Computed values

Task: estimate the an optimally tuned hybrid (PBE-based) result for chalcopyrite zinc tin phosphide in I4̄2d.
Answer: tuned share of exact exchange at short range 21.5 % and spread of the Wannier function that it's tuned on 3.05 Å²

Task: estimate the r²SCAN result for a neutral missing S atom in K₂TiS₃ in C2/c.
Answer: energy of a vacancy of the most electronegative element 2.60 eV and change of the net moment by a vacancy 0.00 μB

Q: What does GW (G0W0 from HSE06) give for BaNb₂O₃(AsO₄)₂ in R3̄m?
A: The calculated band gap is 4.62 eV.

Q: What does G0W0 from r²SCAN, before the exciton give for In3AlN4 in Cm?
A: The calculated band gap by G0W0, before the exciton is 1.52 eV.

Q: What does r²SCAN give for the (110) face of cobalt sulfarsenide in Pmn2₁ (no spin)?
A: The ionization potential is 5.15 eV.

Q: What does PBEsol+DMFT at 600 K with a fixed double counting, paramagnetic give for Mn₂Se₃ in C2/m?
A: The paramagnet's gap by DMFT is 0.0 eV, the largest instantaneous local moment along one axis by DMFT is 4.10 μB and the paramagnet's largest lasting local moment along one axis by DMFT is 3.99 μB.

Q: What does r²SCAN give for TaAg₂ in P6/mmm?
A: The volume is 17.0 Å³/atom.

Task: estimate the r²SCAN result for Ba₃Gd₂O₇ in I4/mmm.
Answer: bulk modulus 95 GPa